Simulation summary

formula, space group, functional, net magnetic moment μ [μB/atom]
HfCrMn, "Imma, no. 74", r2SCAN meta-GGA, 0.02